Calculated properties

Ca4Zn2N2BiSb [Pm] by MACE-MPA-0 (machine-learned potential) => bulk modulus 50 GPa
monoclinic hafnium niobium telluride Hf$_{2}$NbTe$_{6}$ [C2/m] by BEEF-vdW => volume 31.4 Å³/atom
SnN2 [Pa-3] by HSE06 => volume 10.8 Å³/atom
tetragonal Ca-Pd-Au-Al compound Ca$_{2}$Pd$_{3}$AuAl$_{4}$ [P$\bar{4}$m2], Zr substituting for Ca (ZrCa), 1 out of 8 by PET-OMat-S (machine-learned potential) => substitution energy 0.69 eV